Au2 Ir1 O3 (space group C2/m); r2SCAN; V/N: 14.1 Å³/atom
Li1 P1 Sr1 (space group Pnma); r2SCAN; V/N: 21.7 Å³/atom